Task: estimate the LC-ωPBE-D3(BJ)/SMD//B3LYP-D4 result for the aqueous cleavage of the Zr-O bond of Zr(OH)3-OZr(OH)3 (a cluster model of ZrO2) by HF2⁻ with NH4⁺ (3 further explicit waters, etchant at 1 mol/L, its parts already together, a path on which the metal first binds the new group) (remark: this method missed its lab check; rough, as its top isn't a saddle; the metal has fewer neighbors than in many solids, so may react far more easily than its film; the metal may hold too few waters; ωB97M-V's barriers on metals are below measured ones; forms with a further bridge, which can be much lower, were left out).
Answer: activation free energy at 25 °C (largest rise from the reactants or any earlier minimum) 52.5 kJ mol⁻¹ and log10 of the per-bond transition state theory rate in s⁻¹ at 25 °C with 1 M preformed etchant complex 3.6

Q: What does HSE06 on r2SCAN geometries give for a Ga atom (bonded to 4 O at 1.82 to 1.87 Å) in amorphous In-Ga-Zn-O (In:Ga:Zn = 10:1:1) (melt-quench model no. 1, without defects) (remark: such values missed their lab check; a learned potential made the glass)?
A: The ⁷¹Ga quadrupolar coupling constant C_Q is -14.8 MHz.

Task: estimate the ωB97M-V//ωB97X-D3(BJ) result for SiBrI⁺ → I⁺ + SiBr in the gas phase (remark: not checked against measurements).
Answer: ΔE of dissociation at 0 K 4.21 eV

Task: estimate the ωB97M-V//ωB97X-D3(BJ) result for the gas-phase dissociation GeHI3⁻ → GeHI2 + I⁻ (remark: not checked against measurements).
Answer: ΔE of dissociation at 0 K 1.64 eV